1. low-density amorphous InGaZnO$_4$ (5.24 g/cm³), O atom (bonded to 2 In and 2 Zn; 2.98 Å from the defect) at interstitial H (charge -1; as a hydroxyl; nearest metals Zn at 2.7 Å, In at 2.8 Å, Ga at 2.8 Å, In at 3.0 Å and Zn at 3.1 Å): r²SCAN (remark: such values missed their lab check; a learned potential made the glass; metals trap two of the electrons, and in HSE06 such forms are almost never as stable as charge +1; includes a lasting rearrangement of the glass) quadrupole coupling C_Q of ¹⁷O 3.01 MHz, field-gradient asymmetry η 0.20